| Formula | System | Functional | Remark | Reactant adsorption energy (negative if bound) [eV] |
|---|---|---|---|---|
| H-Si(100) surface (2×1, 1 H on each dimer atom) | etch step (*Si)SiBr3 + HBr(g) → *SiH + SiBr4(g) (HBr breaking the last Si-Si back bond; once the site has reacted with 2 HBr), lateral cell size: 1.18 nm² | HSE06-D3(BJ)//r²SCAN+rVV10 with a ωB97M-V cluster correction | not checked against measurements | -0.23 |